Simulation summary

formula  symmetry  system  method  remark  result  observed
InPt₂U₂  P4/mbm  (100) facet, 3.8 Å slab  r²SCAN  not the ground state  magnetic moment per atom 1.2 μB per atom  -
InGaBi2  I-42d  (110) surface, 6.9 Å film  r²SCAN  -  average nearest-neighbor distance 2.785 Å; geometric slab thickness excluding atomic radii 5.344 Å; shortest nearest-neighbor distance 2.726 Å  -
GeBiTe3  P-31m  -  r²SCAN  doubtful: it includes the strain energy of another functional's geometry  E_f -0.2 eV/atom  -
Sn₄Ir₄Sr₃  I4̄2m  neutral Sn vacancy (V_Sn), 33-atom cell, chemical potentials of the pure elements  GGA-PBEsol  -  defect formation energy 3.1 eV  -
Au₄Ni₃  I4/mmm  neutral H at an interstitial site (Hᵢ), supercell size: 35 atoms, chemical potential limit: Ni-rich  r²SCAN  doubtful  defect formation energy 0.0 eV  -
WZnO₄  P2₁/c  -  r²SCAN+rVV10  -  E_f -2.1 eV/atom  WZnO4 (P2/c): formation enthalpy = -293 kcal/mol (298 K)
NbW2Pt2Si6  Cm  -  r²SCAN+SOC  -  density of states within about 0.4 eV of the Fermi energy 0.413 states/eV per atom  -
tetragonal YNbO4  I41/a  (001) surface, 13.6 Å film  HSE12  doubtful: it includes the strain energy of another functional's geometry  surface energy γ 0.9 J m-2  -
AuTi₄C₂As  P6̄m2  Cu dopant on an Au site (Cu_Au), 1/4 substitution  rMS-RPBEl  -  density of states within about 0.4 eV of the Fermi energy 0.622 states/eV per atom  -
GaIn₃Rh₃  R3̄m  Ag dopant on an In site (Ag_In), 16.7% Ag substitution  r²SCAN  -  unit-cell parameter a 8.724 Å; length of lattice vector c 5.534 Å; ⟨d⟩ from the doped site to its 6 NNs 2.748 Å; per-atom volume change ΔV/V0 -1.024 %  -
Zr8C4O3  C2/m  -  DFT-LDA  -  density of states within about 0.4 eV of the Fermi energy 0.347 states/eV per atom  -
Cd₂Rb₂OSe₂  C2/m  neutral Cd vacancy (V_Cd), 28-atom cell, chemical potentials of the pure elements  vdW-DF-cx  doubtful: it includes the strain energy of another functional's geometry  defect formation energy 3.5 eV  -
In₄AgCu₃Zr₃HfMg₄  R3m  -  r²SCAN  -  mass density 7.038 g/cm^3; average nearest-neighbor distance 2.879 Å; unit-cell parameter a 9.555 Å; length of lattice vector c 11.70 Å; mean nearest-neighbour (NN) distance of hafnium for a coordination number of 14 3.092 Å; mean nearest-neighbour (NN) distance of zirconium for a coordination number of 14 3.130 Å  -
SnGaIr₂Sr  Cmme  -  r²SCAN  -  unit-cell parameter a 6.250 Å; unit-cell parameter b 6.252 Å; length of lattice vector c 10.58 Å  -
Al₇Ag₂  P3̄1m  (112̄0) facet, 5.1 Å slab  MGGAC  doubtful  density of states within about 0.2 eV of the Fermi energy 0.250 states/eV per atom  -
InNbO4  P2/c  Na substituting for In, 1 in 4  PET-OMat-S+D3(BJ) (machine-learned potential)  -  energy of substitution 3.8 eV  -
Pt₂RuSc₃  -  (10-10) film, thickness ≈ 12 Å, indexed as {211} in the underlying cubic cell, Pd substituted for the outermost Pt  HSE  -  density of states within about 0.2 eV of the Fermi energy 0.416 states/eV per atom  -
Al₄GaBN₆  P3  C dopant on a N site (C_N) (site 1 of 4), 1/18 substitution  rSCAN  -  net spin magnetic moment per cell 1 μ_B; largest local magnetic moment (spin contribution) 0.329 μ_B  -
Cu₂Rh₇Sr₃  C2/m  -  GGA-PBEsol  -  density of states within about 0.4 eV of the Fermi energy 1.145 states/eV per atom  -
VNb₃Ta₂C₃  P3m1  neutral Nb-on-Ta antisite defect (Nb_Ta) (site 2 of 2), periodic cell with 36 atoms  DFT-LDA  -  density of states within about 0.4 eV of the Fermi energy 0.505 states/eV per atom  -
Rh5GaS8  F222  neutral H interstitial, 28-atom cell  r²SCAN+rVV10  -  density of states within about 0.4 eV of the Fermi energy 0.383 states/eV per atom  -
In5SnSb3Te  P1  -  r²SCAN  -  mean atomic volume 36 Å³/atom  -
Au₄Ca₅Ge  P4/mmm  (110) facet, 7.5 Å slab  HSE  -  calculated VBM–CBM gap 0.0 eV  -
rock-salt AmP  -  (001) facet, 14.0 Å slab  GGA-PBEsol  -  average nearest-neighbor distance 2.793 Å; geometric slab thickness excluding atomic radii 11.21 Å; shortest nearest-neighbor distance 2.785 Å  -
FrICl2  R-3m  -  HSE  -  calculated width of the largest electronic gap close to EF 3.602 eV; calculated HOMO-LUMO gap 3.602 eV  -
AlAg₃  P6̄m2  (112̄0) facet, 8.7 Å slab  GGA-PBEsol  -  surface energy γ 1.2 J m-2  -
Fe₅Si  P3̄m1  (112̄0) facet, 3.9 Å slab  HSE12s  doubtful  WF 4.5 eV  -
Ru₂ScAs₂  Fmmm  -  GGA-PBEsol  -  mean atomic volume 16 Å³/atom  -
Ba3Hf2BiO9  P-3  Y substituting for Ba (site 2 of 2), 1 in 9  GGA-PBEsol  doubtful: the result may have an error that comes from the set-up or the analysis  ⟨d⟩ from the doped site to its 12 NNs 2.848 Å  -
AgAu₅  Amm2  -  r²SCAN  doubtful  density of states within about 0.4 eV of the Fermi energy 0.286 states/eV per atom  -
CdK₆Te₄  P6₃mc  neutral K vacancy (V_K) (9-fold site), periodic cell with 44 atoms  PBEsol+D3  doubtful  net spin magnetic moment per cell 0.493 μ_B; largest local magnetic moment (spin contribution) 0.069 μ_B  -
ordered In₀.₆Ga₀.₄P₀.₆Sb₀.₄  Cm  (010) facet, 6.3 Å slab  GGA-PBEsol  -  electron affinity χ 4.7 eV  -